compound & symmetry & case & theory & result \\
\hline
CaRu$_2$BGe$_2$ & P4/mmm, No. 123 & - & PBEsol & C$_{33}$ 247.0 GPa; C$_{44}$ 53.04 GPa; isotropic Poisson ratio (VRH) 0.257; longitudinal sound velocity v$_l$ (polycrystalline) 6.089 km/s; isotropic aggregate V$_S$ 3.482 km/s; θ$_D$^el 461.6 K \\
LaZrSbO$_6$ & P312, No. 149 & - & r2SCAN & C$_{33}$ 149.1 GPa; C$_{44}$ 57.72 GPa; isotropic Poisson ratio (VRH) 0.321; longitudinal sound velocity v$_l$ (polycrystalline) 6.100 km/s; isotropic aggregate V$_S$ 3.130 km/s; θ$_D$^el 427.8 K \\
ScRhInAl4 & P4/mmm & - & HSE06 & C$_{33}$ 196.2 GPa; C$_{44}$ 56.42 GPa; isotropic Poisson ratio (VRH) 0.253; longitudinal sound velocity v$_l$ (polycrystalline) 6.136 km/s; isotropic aggregate V$_S$ 3.527 km/s; θ$_D$^el 447.2 K \\
LaRuPb & P4/nmm & - & PBEsol & C$_{33}$ 107.5 GPa; C$_{44}$ 5.77 GPa; isotropic Poisson ratio (VRH) 0.357 \\
Y$_4$AlS$_3$ & I4/mmm, No. 139 & on the lattice of Y4InS3 & r2SCAN & C$_{33}$ 172.3 GPa; C$_{44}$ 35.99 GPa; isotropic Poisson ratio (VRH) 0.219; longitudinal sound velocity v$_l$ (polycrystalline) 5.610 km/s; isotropic aggregate V$_S$ 3.366 km/s; θ$_D$^el 387.1 K \\
VPO$_5$ & P4/nmm, No. 129 & started as P4/nmm & PBEsol & C$_{33}$ 17.42 GPa; C$_{44}$ 14.10 GPa; isotropic Poisson ratio (VRH) 0.234; longitudinal sound velocity v$_l$ (polycrystalline) 5.458 km/s; isotropic aggregate V$_S$ 3.215 km/s; θ$_D$^el 463.7 K \\
Mg$_3$CrO$_6$ & R3, No. 146 & on the lattice of Mg3MoO6 & r2SCAN & C$_{33}$ 153.5 GPa; C$_{44}$ 19.35 GPa; isotropic Poisson ratio (VRH) 0.278; longitudinal sound velocity v$_l$ (polycrystalline) 6.052 km/s; isotropic aggregate V$_S$ 3.354 km/s; θ$_D$^el 509.2 K \\
RbBrF6 & R-3m & on the lattice of CsBrF6 & r2SCAN & C$_{33}$ 19.76 GPa; C$_{44}$ 0.97 GPa; isotropic Poisson ratio (VRH) 0.366; longitudinal sound velocity v$_l$ (polycrystalline) 1.841 km/s; isotropic aggregate V$_S$ 0.847 km/s; θ$_D$^el 107.6 K \\
TaPtSe$_2$Te$_2$ & P-3m1, No. 164 & - & r2SCAN+rVV10 & C$_{33}$ 30.26 GPa; C$_{44}$ 15.42 GPa; isotropic Poisson ratio (VRH) 0.242 \\
CsY$_2$TlTe$_4$ & P-6m2, No. 187 & - & SG4 & C$_{33}$ 60.33 GPa; C$_{44}$ 22.46 GPa; isotropic Poisson ratio (VRH) 0.261; longitudinal sound velocity v$_l$ (polycrystalline) 3.038 km/s; isotropic aggregate V$_S$ 1.728 km/s; θ$_D$^el 174.6 K \\
LiBa$_2$AuAs$_2$ & P-6m2, No. 187 & - & N12 & C$_{33}$ 63.61 GPa; C$_{44}$ 28.00 GPa; isotropic Poisson ratio (VRH) 0.229; longitudinal sound velocity v$_l$ (polycrystalline) 3.602 km/s; isotropic aggregate V$_S$ 2.137 km/s; θ$_D$^el 236.1 K \\
Ba$_2$TaGeO$_6$ & P4/mmm, No. 123 & - & r2SCAN & C$_{33}$ 146.6 GPa; C$_{44}$ 95.25 GPa; isotropic Poisson ratio (VRH) 0.213; longitudinal sound velocity v$_l$ (polycrystalline) 5.728 km/s; isotropic aggregate V$_S$ 3.459 km/s; θ$_D$^el 476.5 K \\